Calculated properties

rhombohedral BaHfBi<sub>2</sub> in R-3m (under biaxial strain of -2% in the (0001) plane) was studied in PET-OMat-S (machine-learned potential) (remark: without LO-TO splitting), where its highest phonon wavenumber at q = 0 (without LO–TO splitting) equals 123 cm⁻¹.